gas-phase OH⁺ formation via e⁻ + SnH2(OH)2 → SnH2(OH) + OH⁺ + 2e⁻
functional: r2SCAN-D4//ωB97X-D3(BJ)
remark: not checked against measurements
thermochemical threshold energy at 0 K: 16.78 eV

gas-phase dissociative ionization e⁻ + dmae → (CH3)2NCH2CH2⁺ (rearranged) + O + 2 e⁻, parent molecule: 2-dimethylaminoethoxyl radical
functional: B2GP-PLYP-D3(BJ)//ωB97X-D3(BJ)
remark: not checked against measurements
thermochemical threshold energy at 0 K: 8.45 eV